First-principles data

compound  symmetry  method  formation energy [eV per atom]
V5Sn3Sb  P63/mcm  DFT (PBEsol)  0.1
LiSr2H4  I4/mmm  r2SCAN meta-GGA  -0.5